Simulation summary

According to LAK on r²SCAN geometries, an In atom (bonded to 5 O at 2.05 to 2.30 Å) in amorphous InGaZnO4 of low density (5.24 g/cm³) (defect-free, quenched sample 3) (remark: such values missed their lab check, which had only other elements; a learned potential made the glass) has a ¹¹⁵In NQCC (C_Q) of -105 MHz.